Simulation summary

compound, space group, case, theory, remark, ionisation energy [eV]
RhTeBr, P3m1, "atomically thin sheet, 1-layer", HSE06+D3(BJ), doubtful, 6.17
BeHg4Te5, Cm, "(010) surface, 6.7 Å film", r2SCAN, -, 5.19
HgTl2Se2(010) slab, Pbam, 11.4 Å thick, rev-vdW-DF2, -, 5.09
CdCs2AsH(100) slab, P21/m, 7.2 Å thick, N12-SX, -, 2.27